Ni(iPr-dad)2 adsorbed on Al-terminated NiAl(100), iPr-dad: 1,4-diisopropyl-1,4-diazabutadiene / rev-vdW-DF2 / shortest N–Al bond length between adsorbate and surface 1.97 Å / shortest C–Al bond length between adsorbate and surface 2.07 Å / maximum C-C bond length within the adsorbate 1.56 Å / d(C–H) in the adsorbate 1.14 Å / longest Ni-N bond length in the adsorbate 2.05 Å / longest C-N bond length in the adsorbate 1.51 Å
HN(CH$_{3}$)$_{2}$ adsorbed on Al/Cu-terminated θ-CuAl$_{2}$(101) / rev-vdW-DF2 / shortest N–Al bond length between adsorbate and surface 2.07 Å / longest C-N bond length in the adsorbate 1.49 Å